crystal & symmetry & method & result \\
\hline
RbPuSn$_{2}$F$_{8}$ & P2/m & r²SCAN+rVV10 & magnetization 0.28 T \\
Pd$_{3}$Ag$_{4}$Bi & I4/mmm & r²SCAN & color coordinate L* 83; CIELAB a* (+ red, − green) 0.00; b* value 4; chroma (C*$_{ab}$) 4 \\
Fe$_{8}$Co$_{2}$Ga & C2/m & r²SCAN & Ga quadrupolar coupling constant C$_{Q}$ (absolute value) 12.7 MHz; highest-frequency Ga NQR line 6.44 MHz \\
Ag$_{3}$TiF$_{8}$ & C222 & r²SCAN & shortest Ti–F distance 1.86 Å; shortest Ag–F distance 2.15 Å \\